Simulation summary

crystal  space group  system  functional  mean radial displacement of the defect's first coordination shell (positive outward) [Å]  largest displacement magnitude among host-lattice atoms [Å]
Pd2AuAgSn4  P2/m  neutral Sn vacancy (next to 2 Ag, 1 Au and 3 Pd), 32-atom cell  DFT-r2SCAN  -0.021  0.152
Ti-Ru-Al compound TiRu<sub>3</sub>Al<sub>2</sub>  P4/mmm  neutral Ru antisite on the Al site (Ru<sub>Al</sub>), 24-atom cell  DFT-r2SCAN  0.006  0.041
MgAu5Ag2  C2/m  neutral Ag-on-Mg antisite, 32-atom cell  DFT-r2SCAN  0.020  0.023
Ba-Mg-Ag-Zn compound BaMg<sub>2</sub>Ag<sub>4</sub>Zn  R-3m  neutral Ag vacancy (V<sub>Ag</sub>) (4-fold site), 32-atom cell  DFT-r2SCAN  -0.165  0.469